Computed values

When the reaction SiFI2* → SiFI* + I* on Si-terminated Mo5Si3(110) is calculated with rev-vdW-DF2 (remark: this method missed its lab check; further bonds break past the saddle), the activation barrier relative to the adsorbed reactant is 0.07 eV.